Computed values

According to r2SCAN, an H atom (neighbours Zn at 1.69 Å (which has 3 O), Zn at 2.02 Å (4 O); nearest O at 2.61 and 2.69 Å) at interstitial H (charge -1; as H on metal; nearest metals Zn at 1.7 Å, Zn at 2.0 Å, Zn at 2.4 Å, Zn at 2.5 Å and Zn at 2.9 Å) in non-crystalline Ga-Zn oxide of metal composition Ga:Zn = 1:5 (remark: such values missed their lab check, which had only other elements; a learned potential made the glass; usually not the lowest form at this charge) has a ²H QCC (C_Q) of 0.039 MHz and a quadrupole asymmetry parameter η of 0.12.
According to PBEsol, Ta-vacancy-assisted migration of Ta-site W in θ-tantalum nitride (path: the lowest for long-range travel along one line) (remark: a rival form or path lies close; not checked against measurements) has an activation volume for migration (positive when the barrier increases with pressure) of 3.1 Å³, a slope of migration energy vs. tensile biaxial strain in the (001) plane of -96 meV/%, a min. dE_m/dε over orientations (uniaxial stress ∥ [100], tensile ε > 0) of -96 meV/% and a maximum strain derivative of the migration barrier over orientations, uniaxial stress along [100] (tensile strain positive) of 80 meV/%.
At the r2SCAN level, Pd migration by the vacancy mechanism in Ni3Si in Pm-3m (on Ni's site, paired with a vacancy of Ni) (remark: not checked against measurements; an upper bound; activation energies built on it missed their lab check) shows an activation energy for migration in three dimensions of 1.23 eV and an energy of the highest solute–vacancy exchange transition state above the lowest-energy solute–vacancy pair of 0.90 eV.
According to rev-vdW-DF2, SiH2I2(ads) → SiHI2(ads) + H(ads) on TaSi2(10-12) (Si termination, I precoverage 6.5 nm⁻²) (surface cell area 1.53 nm²) (remark: this method missed its lab check on clean surfaces' barriers; the barrier may be far too high, as the path may not begin at the reactant's lowest pose; the surface itself rearranges; the search may have missed a lower arrangement of the layer; a lower path, on which other bonds change too, may exist; it binds differently on the clean surface; the clean surface's value is doubtful) has a difference in gas-referenced transition-state energy between the covered and clean surfaces (covered − clean) of 2.91 eV.
At the rev-vdW-DF2 level, the reaction Ir(C2H4)2(acac)* → Ir(C2H4)2* + acac* on Ir(111) precovered with 5.6 CO per nm² (1.61 nm² cell, acac: acetylacetonate) (remark: this method missed its lab check on clean surfaces' barriers; DFT didn't follow the whole path; it binds differently on the clean surface) shows a difference in gas-referenced transition-state energy between the covered and clean surfaces (covered − clean) of 1.11 eV.
According to r2SCAN+rVV10, a Pca2_1 ZrO2 (010) slab in vacuum (6 cation layers) (polarization along c, H2O adsorbed on both sides, 4 per side per 27 Å² surface cell) (remark: not checked against measurements) has a polar displacement at the film center normalized to the bulk value (along the bulk polar direction) of 109 %, a magnitude of the in-plane relative cation–anion displacement in the middle of the slab of 0.315 Å and a mid-film cation–anion polar displacement (out-of-plane magnitude) of 0.000 Å.
At the LAK on r2SCAN geometries level, a Ga atom (bonded to 5 O at 1.88 to 1.98 Å) in amorphous oxide with a metal composition of In:Ga:Zn = 1:4:1 (defect-free, melt-quenched sample 3) (remark: such values missed their lab check; a learned potential made the glass) shows a C_Q(⁷¹Ga) of -11.0 MHz.
At the ωB97X-D3(BJ) level, gas-phase ligand exchange between SiH2ClCH2CH3 and Zn(C2H5)2 to form SiH2(CH2CH3)2 and Zn(C2H5)Cl shows an activation entropy at 298 K and 1 bar relative to the separated reactants on the singlet surface of -192.6 J/(mol K) and a ZPE contribution to ΔH‡ relative to the separated reactants on the singlet surface of 3.1 kJ/mol.